Computed values

## glassy SbTeSe (atomic ratio Sb:Te:Se = 12:54:34)
r2SCAN results
total dielectric constant (electronic + ionic): 25.911

## glassy Bi–La–Hf–O (20.8 at.% Bi, 10 at.% La, 7.7 at.% Hf and 61.5 at.% O)
r2SCAN results
remark: a learned potential made the glass
total dielectric constant (electronic + ionic): 23.743

## Ca2In3Sn (Pmm2)
r2SCAN results
hyperbolic window width: 0.00 eV

## Sc4IrZn2Ga (R-3m), 193Ir Mössbauer spectrum
r2SCAN results
quadrupolar splitting for Ir: 0.63 mm/s
electric field gradient Vzz at Ir: 4.08 ×10²¹ V/m²
η of the EFG at Ir: 0.00

## NaSrCrH6 (F-43m)
r2SCAN + spin-orbit coupling results
μ_orb of Cr (spins ∥ c): -0.013 Bohr magnetons
Cr orbital magnetic moment (spin quantization axis along a): -0.013 Bohr magnetons

## VRu2Ir (Amm2)
r2SCAN results
electric field gradient Vzz at Ir: -0.99 ×10²¹ V/m²
η of the EFG at Ir: 0.80
size of the Ir NMR quadrupolar coupling CQ: 19.6 MHz
frequency of the uppermost Ir NQR line: 10.8 MHz

## LaBiO2Se (P21/m)
r2SCAN results
m_pol (holes): 3.2 m0

## AuInSe2 (I-42m), 197Au Mössbauer spectrum
r2SCAN+rVV10 results
quadrupolar splitting for Au: -5.35 mm/s
electric field gradient Vzz at Au: -48.4 ×10²¹ V/m²
η of the EFG at Au: 0.51

## TiIrAu (C2/m)
r2SCAN results
electric field gradient Vzz at Ir: -15.3 ×10²¹ V/m²
η of the EFG at Ir: 0.06

## ZnGaSnSb3 (Imm2), p-type conduction
r2SCAN + spin-orbit coupling results
remark: The undoped crystal's own electrons and holes change the coefficient by 10 μV/K or more up to 10¹⁹ per cm³ at 300 K, up to 10²⁰ at 600 K and up to 10²⁰ at 900 K, and the second set's often at heavier doping and lower temperature too. Those values, of which some even have their sign reversed, hang on the gap, and on giving electrons and holes the same relaxation time. r2SCAN can close a real gap
peak τ-scaled power factor σS²/τ at 900 K under the constraint abs(S) ≥ 100 μV K⁻¹: 34 ×10¹⁰ W/(m K² s)

## Hg(ClO3)(OH) (Pbcm)
r2SCAN+rVV10 results
electric field gradient Vzz at Hg: -51.3 ×10²¹ V/m²
η of the EFG at Hg: 0.21
size of the Hg NMR quadrupolar coupling CQ: 480 MHz
frequency of the uppermost Hg NQR line: 242 MHz

## monoclinic arsenic trisulfide (010) grown on hexagonal BaTiSi3O9(0001)
r2SCAN+rVV10 results
work of separation: 0.18 J m-2
shortest interfacial contact distance: 3.00 Å
potential step due to the interface dipole: 0.03 eV